DFT results

Task: estimate the r²SCAN result for N replacing O (NO) in B-diniobium pentoxide (space group C2/c) (8f Wyckoff site, 2 Nb neighbours, mean distance 1.94 Å) (remark: this charge state isn't settled).
Answer: Bader charge on N for defect charge state q = +7 0.95 e, Bader charge on N for defect charge state q = +5 0.61 e, Bader charge on N for defect charge state q = +2 -0.34 e and Bader charge on N for defect charge state q = -1 -1.22 e